GGA-PBEsol run on Mg4CuGa (C2/c), neutral Cu-on-Ga antisite, 24-atom cell, from the pure elements finished: defect formation energy = 0.46 eV
AM05 run on Sr2CdAs2 (Cmc21), neutral Sr vacancy (5-fold site), 30-atom cell, from the pure elements (remark: doubtful: it includes the strain energy of another functional's geometry) finished: defect formation energy = 4.21 eV
r2SCAN+D3(BJ) run on ScSi₂NbO₈ (I-4, #82), neutral fluorine interstitial (Fᵢ), 48-atom supercell, elemental reference states finished: defect formation energy = 1.94 eV
GGA-PBEsol run on BaCu2P2 (P4/nmm), neutral Ba vacancy, 30-atom cell, from the pure elements finished: defect formation energy = 3.97 eV
PET-MAD-S 1.6 (machine-learned potential) run on PtY₈Se₃S₄ (R-3m, #166), neutral hydrogen interstitial (Hᵢ), 32-atom supercell, elemental reference states finished: defect formation energy = -0.13 eV
r2SCAN+rVV10 run on LaCsSTe (R3m, #160), neutral vacancy on the cesium sublattice (VCs), 28-atom supercell, elemental reference states finished: defect formation energy = 3.34 eV
GGA-PBEsol run on In₄AuRh₅ (P4/mmm, #123), neutral vacancy on the indium sublattice (VIn) (14-fold site), 40-atom supercell, elemental reference states finished: defect formation energy = 3.06 eV
r2SCAN meta-GGA run on YSrBS₄ (P2₁/m, #11), neutral vacancy on the boron sublattice (VB), 28-atom supercell, elemental reference states finished: defect formation energy = 3.74 eV
r2SCAN+SOC run on Ti₆HfSiC₄ (P-6m2, #187), neutral vacancy on the titanium sublattice (VTi) (site 3 of 3), 48-atom supercell, elemental reference states (remark: doubtful: it includes the strain energy of another functional's geometry) finished: defect formation energy = 7.55 eV
GGA-PBEsol run on Cd₂Pb₄Se₃Te₃ (Cm, #8), neutral vacancy on the tellurium sublattice (VTe) (site 3 of 3), 36-atom supercell, elemental reference states finished: defect formation energy = 1.77 eV
r2SCAN+D3(BJ) run on BiAgLi₂Cl₆ (R3, #146), neutral vacancy on the chlorine sublattice (VCl) (site 1 of 2), 30-atom supercell, elemental reference states (remark: doubtful: it includes the strain energy of another functional's geometry) finished: defect formation energy = 3.18 eV
GGA-PBEsol run on Zn₅Cd₂S₆Te (R3m, #160), neutral copper interstitial (Cuᵢ), 42-atom supercell, elemental reference states finished: defect formation energy = 2.12 eV
GGA-PBEsol run on CuNiY₂C (P4/mmm, #123), neutral carbon-on-nickel antisite defect (CNi), 30-atom supercell, elemental reference states finished: defect formation energy = 1.81 eV
r2SCAN meta-GGA run on barium yttrium oxide (Cmcm, #63), neutral hydrogen interstitial (Hᵢ), 28-atom supercell, elemental reference states finished: defect formation energy = 2.57 eV
r2SCAN meta-GGA run on FeMn₄Ge₃ (P-31m, #162), neutral iron-on-germanium antisite defect (FeGe), 32-atom supercell, elemental reference states finished: defect formation energy = 0.67 eV
r2SCAN meta-GGA run on ordered W₀.₇₅Mo₁.₂₅N (Pmm2, #25), neutral vacancy on the molybdenum sublattice (VMo) (site 2 of 5), 24-atom supercell, elemental reference states finished: defect formation energy = 1.14 eV
r2SCAN meta-GGA run on Ga₂InAs₃ (Pmm2, #25), neutral arsenic-on-indium antisite defect (AsIn), 24-atom supercell, elemental reference states finished: defect formation energy = 2.05 eV
DFT-LDA run on Ga₅RuHf (P4/mmm, #123), neutral carbon interstitial (Cᵢ), 28-atom supercell, elemental reference states (remark: doubtful: it includes the strain energy of another functional's geometry) finished: defect formation energy = 1.35 eV
MS1 run on AgLiCl₂ (I-42d, #122), neutral lithium-on-silver antisite defect (LiAg), 32-atom supercell, elemental reference states (remark: doubtful: it includes the strain energy of another functional's geometry) finished: defect formation energy = -3.04 eV
PET-OMAD-S (machine-learned potential) run on MoW₈ (I4/mmm, #139), neutral molybdenum-on-tungsten antisite defect (MoW) (next to 2 Mo and 6 W), in the tungsten-rich limit, using a cell of 27 atoms finished: defect formation energy = 0.01 eV
HSE06 hybrid DFT run on ordered Ga₀.₅Al₀.₅Sb (C222, #21), neutral vacancy on the antimony sublattice (VSb) (site 1 of 2), 24-atom supercell, elemental reference states (remark: doubtful: it includes the strain energy of another functional's geometry) finished: defect formation energy = 3.63 eV
HSE06 hybrid DFT run on HfY₅N₆ (C2/m, #12), neutral vacancy on the yttrium sublattice (VY) (site 2 of 3), 36-atom supercell, elemental reference states (remark: doubtful: it includes the strain energy of another functional's geometry) finished: defect formation energy = 4.81 eV
r2SCAN+D3(BJ)+SOC run on Si₂CGe (Cm, #8), neutral vacancy on the silicon sublattice (VSi) (site 6 of 8), 48-atom supercell, elemental reference states (remark: doubtful: it includes the strain energy of another functional's geometry) finished: defect formation energy = 3.00 eV
PET-OMat-S (machine-learned potential) run on Pd₂CaGeSi (P4/nmm, #129), neutral vacancy on the palladium sublattice (VPd) (5-fold site), 30-atom supercell, elemental reference states finished: defect formation energy = 1.61 eV
r2SCAN meta-GGA run on SnGa₂ZnN₄ (Pmm2, #25), neutral vacancy on the nitrogen sublattice (VN) (next to 2 Ga and 2 Zn), 32-atom supercell, elemental reference states finished: defect formation energy = 2.59 eV
PET-OMat-S (machine-learned potential) run on Sr₆SiSn₂ (P31m, #157), neutral vacancy on the tin sublattice (VSn), 27-atom supercell, elemental reference states finished: defect formation energy = 2.20 eV
r2SCAN meta-GGA run on Ge₆SSe₄Te (P3m1, #156), neutral sulfur-on-selenium antisite defect (SSe) (site 1 of 4), 36-atom supercell, elemental reference states finished: defect formation energy = 0.02 eV
DFT-LDA run on Al₄ScY₅ (P4/mmm, #123), neutral yttrium-on-aluminum antisite defect (YAl) (site 2 of 2), 40-atom supercell, elemental reference states (remark: doubtful: it includes the strain energy of another functional's geometry) finished: defect formation energy = 0.95 eV
GGA-PBEsol run on InCa₅ (P4/mmm, #123), neutral vacancy on the calcium sublattice (VCa) (site 2 of 3), in the calcium-rich limit, using a cell of 24 atoms finished: defect formation energy = 1.50 eV
r2SCAN meta-GGA run on Pt₃TiSi₆ (P3m1, #156), neutral vacancy on the silicon sublattice (VSi) (site 5 of 6), 30-atom supercell, elemental reference states finished: defect formation energy = 0.94 eV
HSE06 hybrid DFT run on AlAu₃Ba₄ (Pmm2, #25), neutral aluminum-on-gold antisite defect (AlAu) (site 1 of 3), 32-atom supercell, elemental reference states (remark: doubtful: it includes the strain energy of another functional's geometry) finished: defect formation energy = 1.20 eV
SevenNet-0 (machine-learned potential) run on RuHf₂Si₂ (C2/m, #12), neutral vacancy on the hafnium sublattice (VHf) (16-fold site), 30-atom supercell, elemental reference states finished: defect formation energy = 3.03 eV